AlI* → Al* + I* on Al/Co-terminated CoAl(110) with 6.6 O/nm² preadsorbed, 0.91 nm² surface supercell / r2SCAN+rVV10//rev-vdW-DF2 (remark: the same calculation in rev-vdW-DF2 missed its lab check on clean surfaces' barriers; the energy of spin polarization is rev-vdW-DF2's; the slab's lower magnetic state isn't used) / activation barrier from the adsorbed reactant 0.89 eV / reverse activation barrier from the separately adsorbed products 0.51 eV
the reaction TaI5* → TaI4* + I* on Al-terminated Al3Ta(110) precovered with 17.2 Al per nm², 1.4 nm² cell / rev-vdW-DF2 (remark: this method missed its lab check on clean surfaces' barriers; the surface itself rearranges) / activation barrier from the adsorbed reactant 0.17 eV
reaction SiH3Cl* → SiH2Cl* + H* on Ni-terminated δ-Ni2Si(100) (axes b < a < c) precovered with 2.9 PF3 per nm², 1.05 nm² surface supercell / rev-vdW-DF2 (remark: this method missed its lab check on clean surfaces' barriers; an adsorbed state may be short-lived; it may split as it lands) / activation barrier from the adsorbed reactant 0.00 eV
AlCl4* → AlCl3* + Cl* on Al/Cu-terminated η2-CuAl(001) (axes b < c < a) / r2SCAN+rVV10//rev-vdW-DF2 (remark: the same calculation in rev-vdW-DF2 missed its lab check) / activation barrier from the adsorbed reactant 0.07 eV